DFT results

Calculations on a Ga atom (bonded to 4 O at 1.83 to 1.87 Å) in In-Ga-Zn oxide (amorphous, 2:1:2 metal atomic ratio) (melt-quench model no. 3, without defects) with r2SCAN meta-GGA (remark: such values missed their lab check; a learned potential made the glass; the sign means little, as η is near 1) yield a gallium-71 quadrupolar coupling C_Q of -9.0 MHz and an electric field gradient asymmetry parameter of 0.93.
Calculations on a Ga atom (bonded to 5 O at 1.85 to 2.06 Å) in In-Ga-Zn oxide (amorphous, 3:1:2 metal atomic ratio) (melt-quench model no. 7, without defects) with LAK on r²SCAN geometries (remark: such values missed their lab check; a learned potential made the glass) yield a gallium-71 quadrupolar coupling C_Q of -11.2 MHz.
Calculations on a Ga atom (bonded to 4 O; to 5 O without the defect; 2.36 Å from the defect) at an O vacancy (charge +2; the missing O was bonded to 2 Ga and 2 Zn; nearest metals Zn at 1.6 Å, Zn at 2.1 Å, Ga at 2.4 Å, Ga at 2.9 Å and Zn at 3.1 Å) in amorphous gallium-zinc oxide (1:2 Ga:Zn) with LAK on r²SCAN geometries (remark: such values missed their lab check; a learned potential made the glass; includes a lasting rearrangement of the glass) yield a gallium-71 quadrupolar coupling C_Q of 12.6 MHz.
With r2SCAN meta-GGA, we obtain for a Ga atom (bonded to 4 O; 3.52 Å from the defect) at an O vacancy holding two H (charge +2; as one H on metal and a hydroxyl; the missing O was bonded to 1 In and 2 Ga; nearest metals Ga at 1.7 Å, In at 2.2 Å, Ga at 2.5 Å, Zn at 3.0 Å and Ga at 3.5 Å) in a-InGaZnO4 at a low density of 5.53 g/cm³ (remark: such values missed their lab check; a learned potential made the glass) a gallium-71 quadrupolar coupling C_Q of 12.8 MHz and an electric field gradient asymmetry parameter of 0.58.
With LAK on r²SCAN geometries, we obtain for a Ga atom (bonded to 4 O; 3.22 Å from the defect) at interstitial H (charge -1; as H on metal; nearest metals Ga at 1.6 Å, Ga at 2.4 Å, Ga at 2.9 Å, Ga at 3.0 Å and Zn at 3.1 Å) in amorphous Ga-Zn oxide (Ga:Zn = 5:1) (remark: such values missed their lab check; a learned potential made the glass; usually not the lowest form at this charge; the sign means little, as η is near 1) a gallium-71 quadrupolar coupling C_Q of 15.6 MHz.
With r2SCAN meta-GGA, we obtain for a Ga atom (bonded to 5 O; to 4 O without the defect; 2.90 Å from the defect) at an O vacancy (charge +2; the missing O was bonded to 3 Ga; nearest metals Ga at 1.9 Å, Ga at 2.0 Å, Ga at 2.1 Å, Ga at 2.7 Å and Ga at 2.9 Å) in glassy Ga2O3 (remark: such values missed their lab check; a learned potential made the glass) a gallium-71 quadrupolar coupling C_Q of -14.0 MHz and an electric field gradient asymmetry parameter of 0.79.
With r2SCAN meta-GGA, we obtain for a Ga atom (bonded to 4 O at 1.85 to 1.88 Å) in In-Ga-Zn oxide (amorphous, 1:2:1 metal atomic ratio) (melt-quench model no. 2, without defects) (remark: such values missed their lab check; a learned potential made the glass) a gallium-71 quadrupolar coupling C_Q of -5.9 MHz and an electric field gradient asymmetry parameter of 0.84.
Calculations on a Ga atom (bonded to 4 O at 1.83 to 1.86 Å) in amorphous In-Ga-Zn oxide (In:Ga:Zn = 2:2:1) (defect-free, quenched sample 2) with HSE06 on r²SCAN geometries (remark: such values missed their lab check; a learned potential made the glass; the sign means little, as η is near 1) yield a gallium-71 quadrupolar coupling C_Q of 14.2 MHz.
With HSE06 on r²SCAN geometries, we obtain for a Ga atom (bonded to 5 O; 2.46 Å from the defect) at interstitial H (charge -1; as a hydroxyl; nearest metals Ga at 2.3 Å, Ga at 2.4 Å, Ga at 2.5 Å, In at 2.5 Å and In at 2.8 Å) in In-Ga-Zn oxide (amorphous, 2:3:1 metal atomic ratio) (remark: such values missed their lab check; a learned potential made the glass; it may ionize in a larger cell; metals trap two of the electrons, and in HSE06 such forms are almost never as stable as charge +1) a gallium-71 quadrupolar coupling C_Q of 18.2 MHz.
Calculations on a Ga atom (bonded to 5 O; to 4 O without the defect; 3.17 Å from the defect) at an O vacancy holding two H (charge +2; as one H on metal and a hydroxyl; the missing O was bonded to 1 In and 2 Ga; nearest metals Ga at 1.6 Å, Ga at 2.0 Å, In at 2.6 Å, Ga at 3.2 Å and Ga at 3.3 Å) in In-Ga-Zn oxide (amorphous, 1:4:1 metal atomic ratio) with HSE06 on r²SCAN geometries (remark: such values missed their lab check; a learned potential made the glass) yield a gallium-71 quadrupolar coupling C_Q of -21.3 MHz.
With r2SCAN meta-GGA, we obtain for a Ga atom (bonded to 4 O; 2.67 Å from the defect) at interstitial H (charge +1; as a hydroxyl; nearest metals Zn at 2.5 Å, In at 2.5 Å, In at 2.6 Å, Ga at 2.7 Å and In at 3.1 Å) in In-Ga-Zn oxide (amorphous, 2:1:1 metal atomic ratio) (remark: such values missed their lab check; a learned potential made the glass) a gallium-71 quadrupolar coupling C_Q of 14.4 MHz and an electric field gradient asymmetry parameter of 0.82.
Calculations on a Ga atom (bonded to 5 O; to 4 O without the defect; 3.84 Å from the defect) at interstitial H (charge -1; as H on metal; nearest metals In at 1.8 Å, In at 2.1 Å, In at 2.8 Å, In at 2.8 Å and In at 2.8 Å) in In-Ga-Zn oxide (amorphous, 10:1:1 metal atomic ratio) with HSE06 on r²SCAN geometries (remark: such values missed their lab check; a learned potential made the glass; usually not the lowest form at this charge) yield a gallium-71 quadrupolar coupling C_Q of -13.4 MHz.